Simulation summary

We ran rev-vdW-DF2 on W2(O2CCF3)4(cr) (molecules joined by long bonds, space group P-1, 1 formula unit per primitive cell, hypothetical packing copied from the Mo analogue) and found that its mean W–O bond distance is 2.078 Å, its mean bridged W-W distance is 2.218 Å, its min. intermol. O-O dist. is 2.76 Å, its min. intermol. F-F dist. is 2.74 Å, its shortest intermolecular F···C distance is 3.06 Å and its shortest intermolecular W···O distance is 2.72 Å.